First-principles data

LDA predicts that Co3Ni2Si10 [R-3m, rhombohedral] (-4.5% biaxial (11-20) strain at constant perpendicular cell length) has a density of states within about 0.4 eV of the Fermi level of 0.186 states/eV per atom, an energy relative to the unstrained cell of 81.96 meV/atom and a mean in-plane stress, positive in tension of -26.22 GPa. PBEsol predicts that ordered WGe0.5Si1.5 [Cmmm, orthorhombic] (at 2.5 GPa) has a density of states within about 0.4 eV of the Fermi level of 0.157 states/eV per atom. WC predicts that Ti2NbVO8 [Immm] has a density of states within about 0.4 eV of the Fermi level of 0.358 states/eV per atom, a spin polarisation near the Fermi level of 72.73 % and a largest spin moment on one atom of 1.304 μB. PBE gives ordered Sn1.5Ge1.5As4 [R-3m, rhombohedral] (at 1 GPa) a density of states within about 0.4 eV of the Fermi level of 0.574 states/eV per atom. LDA gives HfMo2N3 [P-3m1, trigonal] a density of states within about 0.4 eV of the Fermi level of 0.351 states/eV per atom. r2SCAN gives NbW2MoSi8 [P2/m] a density of states within about 0.4 eV of the Fermi level of 0.222 states/eV per atom. PBE predicts that dicobalt germanide [Pnma, orthorhombic] (uniaxial strain ∥ [100]: -2.25%, transverse dimensions constant) has a density of states within about 0.4 eV of the Fermi level of 1.014 states/eV per atom, a spin polarisation near the Fermi level of -24.43 %, a largest spin moment on one atom of 0.712 μB, an energy relative to the unstrained cell of 5.506 meV/atom and a uniaxial stress, positive in tension of -6.871 GPa. PBEsol gives ThGa [Pnma, orthorhombic] (+0.75% [001] uniaxial strain) a density of states within about 0.4 eV of the Fermi level of 0.881 states/eV per atom, an energy relative to the unstrained cell of 0.542 meV/atom and a uniaxial stress, positive in tension of 0.912 GPa. PBEsol gives Ca2Ni6P5 [I4/mmm, tetragonal] a density of states within about 0.4 eV of the Fermi level of 0.548 states/eV per atom. PBEsol gives Zr3Al3C5 [P63/mmc] (-1.5% biaxial strain in the (10-10) plane) a density of states within about 0.4 eV of the Fermi level of 0.095 states/eV per atom, an energy relative to the unstrained cell of 8.083 meV/atom and a mean in-plane stress, positive in tension of -7.025 GPa. PBE predicts that Pt3PdSi4 [Pmc2_1, orthorhombic] (uniaxial strain ∥ [100]: -1.5%, transverse dimensions constant) has a density of states within about 0.4 eV of the Fermi level of 0.250 states/eV per atom. PBE gives In2Ga3AuSb6 [P3m1, trigonal] a density of states within about 0.4 eV of the Fermi level of 0.271 states/eV per atom.